First-principles data

We ran PBEsol at r²SCAN's lattice on the Al-P pair (AlGe–PGe) in quartz-type GeO₂ (q = 0, point group C1) and found that its average P–O bond length over 4 bonds to the defect P is 1.551 Å and its average Al–O bond length over 3 bonds to the defect Al is 1.742 Å.